Computed values

compound, symmetry, system, functional, remark, vertical emission energy for radiative capture of an electron by the defect in charge state +2 [eV], vertical photoionization energy for electron emission from charge state +1 [eV], "photon energy of vertical emission on hole capture at charge +1, if radiative [eV]", vertical hole photoionization energy of the defect in charge state +2 [eV]
rhombohedral LaAlO3, R-3c, "Fe on Al's site, net spin 3 μB at charge +2 and 2 μB at charge +1", r2SCAN meta-GGA, the spin is unsure; such energies were too low in their lab check, 3.01, 4.31, 0.08, 1.38